According to r2SCAN+rVV10, a free-standing (111) film of 3 cation layers cut from polar orthorhombic (Pca21) HfO2 (polar axis c, with 4 H2O taken up on each face per 45 Å² cell) (remark: not checked against measurements; includes the effect of the field from its faces' net charge) has an excess normal force per unit width per face along the 7.11 Å cell edge (positive in tension) of -0.65 N/m, an excess in-plane normal force per unit width per face perpendicular to the 7.11 Å cell edge (positive in tension) of -0.31 N/m and an unsigned excess shear stress τ per film face along the cell's 7.11 Å side of 0.40 N/m.